{"compound": "zinc-blende mercury monoxide", "method": "optB88-vdW+U", "remark": "without LO-TO splitting", "highest-frequency Γ mode without LO–TO splitting [cm⁻¹]": 195}
{"compound": "B2 AuZn", "space_group": "#221", "method": "PBEsol", "density of electronic states g(E) within roughly 0.2 eV on either side of the Fermi level [states/eV per atom]": 0.233, "mean magnitude of the group velocity on the Fermi surface [10⁵ m/s]": 15.21}